Relaxed structures from a DFT study of the aqueous cleavage of the Si-O bond of Si(OSiH3)(OH)2-OSiH3 (a cluster model of SiO2) by HF; 3 further explicit waters

They can include metastable forms and fragments. Learned potentials proposed many of the starting structures.

The reactants' complex (1 F, 15 H, 7 O and 3 Si atoms, singlet), relaxed in B3LYP-D4 in a continuum of water:
26
pbc="F F F"
O 1.931 -0.22 0.777
Si 0.945 0.252 -0.431
O -0.122 1.383 0.083
O 1.892 0.846 -1.606
Si 2.32 0.805 -3.197
O 0.098 -0.999 -1.018
Si -1.068 -1.755 -1.893
F 0.531 -0.506 3.071
O 0.144 2.188 2.606
O -2.557 0.212 0.647
O -1.472 -1.487 2.317
H 1.518 -0.387 1.654
H 0.024 1.791 0.984
H 3.736 0.382 -3.303
H 1.453 -0.154 -3.924
H 2.158 2.162 -3.768
H -1.858 -2.624 -0.99
H -1.954 -0.758 -2.539
H -0.417 -2.586 -2.933
H -0.414 -0.983 2.715
H 0.933 2.708 2.822
H 0.318 1.293 2.968
H -1.771 0.749 0.391
H -3.166 0.829 1.081
H -1.926 -0.849 1.675
H -1.276 -2.293 1.81
